{"formula": "thortveitite-type indium germanate", "case": "strontium dopant on an indium site, 1 in every 6 substituted", "xc": "HSE06", "total spin magnetic moment of the cell [Bohr magnetons]": 1}
{"formula": "CrRu2", "sg": "C2/m", "xc": "MACE-MPA-0 (machine-learned potential)", "modulus of rigidity (Hill average) [GPa]": 131.8, "E_Hill [GPa]": 338.3, "Hill-averaged Poisson ratio": 0.283, "longitudinal acoustic velocity (polycrystalline average) [km s⁻¹]": 6.422, "shear sound speed (polycrystalline) [km s⁻¹]": 3.531, "Debye temperature (elastic) [K]": 494.5}
{"formula": "MoW3Te8", "sg": "Imm2", "xc": "rev-vdW-DF2", "E_form [eV per atom]": -0.10}
{"formula": "La3Au2Ag3", "sg": "P31m", "case": "copper dopant on a gold site, 1 in every 6 substituted", "xc": "PET-OMAD-S (machine-learned potential)", "ΔE_sub [eV]": 1.25}